First-principles data

Calculations on ScAl2B6 [P6/mmm] with PBEsol yield a magnetic moment per atom of 0.00 μ_B/atom.

With r2SCAN+rVV10, from the optical spectrum, we obtain for ZnBN [R-3m] an intraband plasma frequency of 4.37 eV.

Calculations on LiBeH2(BH4) [C2] with r2SCAN yield a formation energy from the elements of -0.19 eV/atom.

With r2SCAN, we obtain for Ba2ZnTeO6 [R-3m] a crystallographic density D_x of 6.63 g/cm^3, an E_compound − E_competing phases of -41 meV/atom and a cohesive energy E_c of 4.69 eV/atom.

With r2SCAN+rVV10, we obtain for PrOBr [P4/nmm] (remark: 4f levels left out) a theoretical band gap E_g of 4.78 eV.

Calculations on Sr5Hg7Ti12O36 [Immm] with r2SCAN with independent particles and HSE06's gap, at 589 nm yield a Δn at 589 nm (for hν < direct E_g) of 0.082.

With r2SCAN+rVV10, we obtain for LaSbN2 [C2/c] a magnetic moment per atom of 0.00 μ_B/atom.

Calculations on Ca2TiSnO6 [R3] with r2SCAN yield a crystallographic density D_x of 4.77 g/cm^3, an E_compound − E_competing phases of 31 meV/atom and a cohesive energy E_c of 5.86 eV/atom.